Computed values

Zr3Ge2 (space group #127), (221)-oriented surface
functional: DFT-r2SCAN
surface energy σ: 1.85 J m⁻²

Zn2TeS (space group #8), (010)-oriented surface
functional: r2SCAN+rVV10
surface energy σ: 0.46 J m⁻²

In2Te2S (space group #44), (141)-oriented surface
functional: r2SCAN+rVV10
surface energy σ: 0.47 J m⁻²

orthorhombic perovskite NdCoO3, (001)-oriented surface, NSP calculation
functional: DFT-r2SCAN
surface energy σ: 1.70 J m⁻²